Computed values

Ni2CoV2O8 in Cmce, orthorhombic | r2SCAN+U shifted to the HSE06 gap | lowest photon energy with direct absorption coefficient α_dir ≥ 1 μm⁻¹ 3.50 eV | computed excess of the optical onset over the energy gap 0.15 eV | lowest photon energy with direct absorption coefficient α_dir ≥ 10 μm⁻¹ 3.70 eV | coefficient of direct absorption for 589 nm light 0.00 per μm | photovoltaic efficiency limit of a 0.5 μm film from direct optical transitions 1.3 %
Y3Ir2PdIn2Sn in Amm2 | r²SCAN | free-carrier plasma energy without interband screening 3.79 eV | minimum unscreened plasma energy over polarizations 3.04 eV | lowest plasmon frequency 14.26 eV | solar energy absorption of an opaque layer 44 % | visible light transmission (VLT) through a 10 nm film 27 % | width of the hyperbolic frequency range 0.00 eV